Calculated properties

r2SCAN+rVV10 run on V2CSe2 (space group #166) finished: imaginary part of the interband dielectric function at 3 eV = 15, imaginary part of the interband dielectric function at 5 eV = 7.1
r2SCAN meta-GGA run on Tl5Tb3 (space group #63) finished: imaginary part of the interband dielectric function at 0.5 eV = 76, imaginary part of the interband dielectric function at 0.75 eV = 50, imaginary part of the interband dielectric function at 1 eV = 44, imaginary part of the interband dielectric function at 1.25 eV = 34, imaginary part of the interband dielectric function at 1.5 eV = 29, imaginary part of the interband dielectric function at 2 eV = 21
r2SCAN meta-GGA run on Ta5Mo (space group P2/m) finished: imaginary part of the interband dielectric function at 0.5 eV = 134, imaginary part of the interband dielectric function at 0.75 eV = 54, imaginary part of the interband dielectric function at 1 eV = 23, imaginary part of the interband dielectric function at 1.25 eV = 14, imaginary part of the interband dielectric function at 1.5 eV = 12, imaginary part of the interband dielectric function at 2 eV = 15
r2SCAN meta-GGA run on Ag3PtY2 (space group #25) finished: imaginary part of the interband dielectric function at 0.5 eV = 64, imaginary part of the interband dielectric function at 0.75 eV = 48, imaginary part of the interband dielectric function at 1 eV = 35, imaginary part of the interband dielectric function at 1.25 eV = 24, imaginary part of the interband dielectric function at 1.5 eV = 19, imaginary part of the interband dielectric function at 2 eV = 11
r2SCAN meta-GGA run on InSc2P (space group #166) finished: imaginary part of the interband dielectric function at 3 eV = 14, imaginary part of the interband dielectric function at 5 eV = 5.9
r2SCAN meta-GGA run on Ni2Zr6N (space group #12) finished: imaginary part of the interband dielectric function at 3 eV = 13, imaginary part of the interband dielectric function at 5 eV = 8.8
r2SCAN meta-GGA run on rhodium diselenide (RhSe2) (space group #58) finished: imaginary part of the interband dielectric function at 3 eV = 20, imaginary part of the interband dielectric function at 5 eV = 5.8
r2SCAN meta-GGA run on Nb6MoRh (space group Pm-3) finished: imaginary part of the interband dielectric function at 3 eV = 20, imaginary part of the interband dielectric function at 5 eV = 14